AgInCuSn (Pm), at 4.5 GPa
functional: DFT-PBE
V/N: 19.7 Å³ per atom

tetragonal Li2HgI4 (No. 82)
functional: PET-OMat-S+D3(BJ) (machine-learned potential)
V/N: 34.7 Å³ per atom